Simulation summary

At the r²SCAN+rVV10 level, the reaction Mo(CO)6 → MoC6O6(NH2)* (in which the surface's Si-N bond parts, with what it took from the surface in brackets) at a full inhibitor layer of trichloro(propyl)silane (bound by Si(nPr)Cl3 + H* → SiC3H7Cl2* + HCl; 2.6 per nm²), less one molecule per cell, on amorphous Si<sub>3</sub>N<sub>4</sub>, surface groups: 4.3 NH<sub>2</sub>/nm² + 4.3 NH/nm² (surface cell area 1.16 nm²) (remark: not checked against measurements; from a constrained structure, not a true saddle; its edge-sharing tetrahedra may be unusually reactive; one patch of a glass that a learned potential made; the slab has a lower form) shows a transition-state energy relative to the separated reactants of 1.57 eV, an activation barrier from the adsorbed state of 2.09 eV and a ΔE‡ shift of the TS level by the inhibitor (inhibited − uninhibited, best site on each) of 0.57 eV. At the optB88-vdW//r²SCAN+rVV10 level, the reaction RuO3(OH)* + H2 → (RuO3(OH)·H2)* (with its H-H bond parted) on TiN(111), with a full layer of O in the places of the next N, and H on one O in three, carrying the product of O-H* + RuO4 → O* and (RuO4·H)* (surface cell area 0.93 nm²) (remark: not checked against measurements; other bonds change too; the path was followed in a higher electronic state; the reference surface relaxed to a lower form) shows a transition-state energy relative to the separated reactants of 0.70 eV. At the rev-vdW-DF2//r²SCAN+rVV10 level, the reaction Ru(chd)(CO)3 → C9H7O3Ru* + H* (by C-H scission; Ru(chd)(CO)3 = tricarbonyl(1,3-cyclohexadiene)ruthenium) at a full inhibitor layer of (dimethylamino)trimethylsilane (bound by SiMe3(NMe2) → SiC5H14N* + ½ H2; 1.9 per nm²) on bare Ru(0001) surface (surface cell area 1.57 nm²) (remark: not checked against measurements; the inhibitors move aside, over an unknown barrier; the top may be a constrained point on the way into the layer) shows a transition-state energy relative to the separated reactants of 0.80 eV and a ΔE‡ shift of the TS level by the inhibitor (inhibited − uninhibited, best site on each) of 3.20 eV. According to optB88-vdW//r²SCAN+rVV10, the reaction Mo(NtBu)2(NMe2)2 → Mo(NtBu)2(NMe2)* + NMe2* (Mo(NtBu)2(NMe2)2 = bis(tert-butylimido)bis(dimethylamido)molybdenum) at a full inhibitor layer of acetylacetone (enol) (bound by Hacac → C5H7O2* + ½ H2; 2.7 per nm²) on bare W(110) surface (surface cell area 1.48 nm²) (remark: not checked against measurements; from a constrained structure, not a true saddle) has a transition-state energy relative to the separated reactants of 3.08 eV, an activation barrier from the adsorbed state of 4.16 eV and a ΔE‡ shift of the TS level by the inhibitor (inhibited − uninhibited, best site on each) of 7.88 eV. At the r²SCAN+rVV10 level, the reaction B-N + HF → B-F + H-N of one molecule with one B-N bond in H-containing amorphous SiBCN (8 at.% H, simulated as Si<sub>28</sub>B<sub>24</sub>N<sub>54</sub>C<sub>8</sub>H<sub>10</sub>) (at one 1.45 Å bond picked for a low transition state and for a low product, with the attacked B bonded to 3 N, and the leaving N to 1 H and 2 B at angles of 104° and 118° to the bond) (remark: barely checked against measurements; the glass is a bond-switching model; this glass's gap and easiest reactions may be those of defects; probably about 0.2 eV too low, to judge by coupled cluster on molecules; the highest of 2 saddles; the attacked bond doesn't fully break) shows a saddle-point energy (isolated molecule + pristine glass taken as zero) of -0.62 eV and a transition-state energy above the molecule's lowest state beside the bond of 0.14 eV. According to optB88-vdW//r²SCAN+rVV10, the reaction O-H* + HfCl4 → O-HfCl3* + HCl at a full inhibitor layer of acetic acid (bound by AcOH + OH* → C2H3O2* + H2O; 3.4 per nm²), less one molecule per cell, on non-crystalline SiO<sub>2</sub> with 4.1 surface OH groups per square nanometer (surface cell area 1.45 nm²) (remark: not checked against measurements; one patch of a glass that a learned potential made; the slab has a lower form) has a transition-state energy relative to the separated reactants of -0.50 eV, an activation barrier from the adsorbed state of 0.75 eV, a ΔE‡ shift of the TS level by the inhibitor (inhibited − uninhibited, best site on each) of 0.19 eV, an adsorbed-product state energy with respect to the isolated reactants of -0.81 eV and a reaction energy to the fully separated products, referenced to the separated reactants of -0.49 eV. According to r²SCAN+rVV10, the reaction Si-H* + HfCl4 → Si-Cl* + HfHCl3 at a full inhibitor layer of butylphosphonic acid (bound by BuPO3H2 + H* → PC4H10O3* + H2; 5.1 per nm²), less one molecule per cell, on Si(100)-2×1:H, with a single H on every dimer atom (surface cell area 1.18 nm²) (remark: not checked against measurements) has a transition-state energy relative to the separated reactants of 0.70 eV, an activation barrier from the adsorbed state of 1.77 eV, a ΔE‡ shift of the TS level by the inhibitor (inhibited − uninhibited, best site on each) of -0.01 eV, an adsorbed-product state energy with respect to the isolated reactants of 0.35 eV and a reaction energy to the fully separated products, referenced to the separated reactants of 1.27 eV. According to optB88-vdW//r²SCAN+rVV10, the reaction O-H* + Hf(MeCp)2Me2 → O-Hf(MeCp)Me2* + MeCpH (Hf(MeCp)2Me2 = dimethylbis(methylcyclopentadienyl)hafnium) at a full inhibitor layer of bis(dimethylamino)dimethylsilane (bound by SiMe2(NMe2)2 + H* → SiC4H12N* + C2H7N; 1.7 per nm²) on amorphous HfO2 with 6.7 OH per nm² (1.19 nm² cell) (remark: not checked against measurements; a higher saddle may lie on the way; a surface atom is drawn up, over an unknown barrier; an unconfirmed saddle; one patch of a glass that a learned potential made) has a transition-state energy relative to the separated reactants of 2.10 eV and a ΔE‡ shift of the TS level by the inhibitor (inhibited − uninhibited, best site on each) of 2.31 eV. According to PBE0-D3(BJ) on r²SCAN+rVV10 geometries, the reaction Si-H + HF → Si-F + H2 of one molecule with one Si-H bond in amorphous silicon nitride with 20 at.% incorporated H (SiN:H, simulated as Si<sub>44</sub>N<sub>62</sub>H<sub>26</sub>) (one site selected as typical, initial bond length 1.49 Å, attacked Si linked to 1 H and 3 N, leaving-group H to 1 Si) (remark: barely checked against measurements; the glass is a bond-switching model; probably about 0.2 eV too low, to judge by coupled cluster on molecules) has a saddle-point energy (isolated molecule + pristine glass taken as zero) of 1.55 eV and a transition-state energy above the molecule's lowest state beside the bond of 2.00 eV. At the r²SCAN+rVV10 level, the reaction Si-CH3 + H2O → Si-OH + CH4 of one molecule with one Si-CH3 bond in amorphous porous organosilicate (SiCOH) with a 2:3 molar ratio of methyl groups to silicon (Si<sub>27</sub>C<sub>18</sub>O<sub>45</sub>H<sub>54</sub> structural model) (scissile bond of 1.83 Å chosen to give a low-energy transition structure, attacked Si center bearing 3 O and 1 C, departing C bearing 3 H and 1 Si, angled 110°, 110° and 112° from that bond) (remark: barely checked against measurements; the glass is a bond-switching model; probably about 0.2 eV too low, to judge by coupled cluster on molecules) shows a saddle-point energy (isolated molecule + pristine glass taken as zero) of 1.60 eV and a transition-state energy above the molecule's lowest state beside the bond of 1.97 eV. At the r²SCAN+rVV10 level, the reaction O-H* + MoOCl4 → O-MoOCl3* + HCl on amorphous RuO<sub>2</sub> film on Ru(0001) bearing 3.8 OH/nm² (model of the native oxide on Ru) (surface cell area 1.57 nm²) (remark: this method missed its lab check on barriers; its electronic state is in doubt; one patch of a glass that a learned potential made; other bonds change too) shows a transition-state energy relative to the separated reactants of -1.70 eV. According to PBE0-D3(BJ) on r²SCAN+rVV10 geometries, the reaction Si-C + H2O → Si-OH + H-C of one molecule with one Si-C bond in a-SiOC (9 at.% C, H-free, Si<sub>42</sub>C<sub>10</sub>O<sub>64</sub> supercell) (minimum from a search over such bonds) (remark: barely checked against measurements; the glass is a bond-switching model; probably about 0.2 eV too low, to judge by coupled cluster on molecules) has a saddle-point energy (isolated molecule + pristine glass taken as zero) of 0.40 eV. According to HSE06-D3(BJ)//r²SCAN+rVV10, the reaction [C2H3O2]* + Ru(tmm)(CO)3 → [C2H3O2]Ru(tmm)(CO)2* + CO (Ru(tmm)(CO)3 = tricarbonyl(trimethylenemethane)ruthenium) at a full inhibitor layer of acetic acid (bound by AcOH + OH* → C2H3O2* + H2O; 5.7 per nm²), less one molecule per cell, on native oxide of Co metal (wurtzite CoO(0001) model, 5.7 bridging OH groups per nm²) (surface cell area 1.40 nm²) (remark: not checked against measurements; an unconfirmed saddle) has a transition-state energy relative to the separated reactants of 2.20 eV and an activation barrier from the adsorbed state of 2.88 eV. At the optB88-vdW//r²SCAN+rVV10 level, the reaction O-H* + MoO2Cl2 → O-MoO2Cl* + HCl at a full inhibitor layer of (diethylamino)trimethylsilane (bound by SiMe3(NEt2) + H* → SiC3H9* + C4H11N; 2.7 per nm²) on amorphous Al2O3 with 7.2 OH per nm² (1.11 nm² cell) (remark: not checked against measurements; one patch of a glass that a learned potential made; the slab has a lower form) shows a transition-state energy relative to the separated reactants of 0.10 eV, an activation barrier from the adsorbed state of 0.74 eV, an adsorbed-product state energy with respect to the isolated reactants of -0.47 eV and a reaction energy to the fully separated products, referenced to the separated reactants of -0.25 eV. At the PBE0-D3(BJ) on r²SCAN+rVV10 geometries level, the reaction Ti-O + NH3 → Ti-NH2 + H-O of one molecule with one Ti-O bond in TiO<sub>2</sub> (amorphous) (attack on Ti bonded to 6 O, cleaving one typical 2.02 Å bond to O that links 3 Ti, at 109° and 129° to that bond) (remark: barely checked against measurements; a learned potential made the glass; other bonds change too; probably about 0.2 eV too low, to judge by coupled cluster on molecules; the search is unsure in glasses with a metal; the attacked bond doesn't fully break) shows a saddle-point energy (isolated molecule + pristine glass taken as zero) of 2.35 eV and a transition-state energy above the molecule's lowest state beside the bond of 0.91 eV. According to rev-vdW-DF2//r²SCAN+rVV10, the reaction [C2H3O2]* + Ru(EtCp)2 → EtCp* + [C2H3O2]Ru(EtCp)* (Ru(EtCp)2 = bis(ethylcyclopentadienyl)ruthenium) at a full inhibitor layer of acetic acid (bound by AcOH → C2H3O2* + ½ H2; 6.7 per nm²) on bare Cu(111) surface (surface cell area 1.48 nm²) (remark: not checked against measurements; a surface atom is drawn up, over an unknown barrier; from a constrained structure, not a true saddle) has a transition-state energy relative to the separated reactants of 4.14 eV and an activation barrier from the adsorbed state of 4.54 eV. According to optB88-vdW//r²SCAN+rVV10, the reaction [C4H7O]* + Mo(CO)6 → [C4H7O]Mo(CO)5* + CO at a full inhibitor layer of butanal (bound by butanal → C4H7O* + ½ H2; 5.9 per nm²) on bare Mo(110) surface (surface cell area 1.54 nm²) (remark: not checked against measurements; from a constrained structure, not a true saddle) has a transition-state energy relative to the separated reactants of 3.36 eV and an activation barrier from the adsorbed state of 3.96 eV. According to r²SCAN+rVV10, the reaction Si-F + HBr → Si-Br + HF of one molecule with one Si-F bond in fluorosilicate glass (SiOF) with 7 atomic percent fluorine (model composition Si<sub>36</sub>F<sub>8</sub>O<sub>68</sub>) (single 1.58 Å bond chosen as typical, d(Si–F) = 1.58 Å and d(Si–O) = 1.60, 1.62, 1.62 Å at the attacked Si, leaving F coordinated to 1 Si) (remark: barely checked against measurements; the glass is a bond-switching model; probably about 0.2 eV too low, to judge by coupled cluster on molecules) has a saddle-point energy (isolated molecule + pristine glass taken as zero) of 1.62 eV and a transition-state energy above the molecule's lowest state beside the bond of 2.04 eV. At the PBE0-D3(BJ) on r²SCAN+rVV10 geometries level, the reaction Zr-O + H2O → Zr-OH + H-O of one molecule with one Zr-O bond in amorphous ZrO2 (mean over 3 typical bonds) (remark: barely checked against measurements; a learned potential made the glass; probably about 0.2 eV too low, to judge by coupled cluster on molecules; the search is unsure in glasses with a metal; at some sites the attacked bond doesn't fully break) shows a saddle-point energy (isolated molecule + pristine glass taken as zero) of 1.59 eV. At the HSE06-D3(BJ)//r²SCAN+rVV10 level, the reaction Mo(cht)(CO)3 → Mo(cht)(CO)2* + CO (Mo(cht)(CO)3 = tricarbonyl(cycloheptatriene)molybdenum) on amorphous MoO<sub>3</sub> surface bearing 4.1 OH groups per square nanometer, a model of the native oxide on Mo metal (surface cell area 1.46 nm²) (remark: r2SCAN+rVV10 missed its lab check on barriers; from a constrained structure, not a true saddle; one patch of a glass that a learned potential made) shows a transition-state energy relative to the separated reactants of -0.48 eV. At the optB88-vdW//r²SCAN+rVV10 level, the reaction MoO2Cl2 → MoOCl2* + O* at a full inhibitor layer of 3-hexyne (bound by hexyne → C6H9* + H*; 2.6 per nm²) on clean (001) surface of C54-type TiSi<sub>2</sub> (surface cell area 1.57 nm²) (remark: not checked against measurements; from a constrained structure, not a true saddle; its electronic state is in doubt; the slab has a lower form) shows a transition-state energy relative to the separated reactants of -2.03 eV, an activation barrier from the adsorbed state of 0.92 eV and a ΔE‡ shift of the TS level by the inhibitor (inhibited − uninhibited, best site on each) of 2.91 eV.